* Al2B2N3As in R3m: DFT-r2SCAN theoretical density 3.901 g/cm³, nearest-neighbor distance averaged over all atoms 1.717 angstrom, lattice parameter a 3.063 angstrom, unit cell dimension c 30.26 angstrom, average distance from the Al site to its first coordination shell 1.882 angstrom
* Cu2In3Sn2 in C2/m: HSE12 average DOS within approximately ±0.2 eV of the Fermi level 0.309 states/eV per atom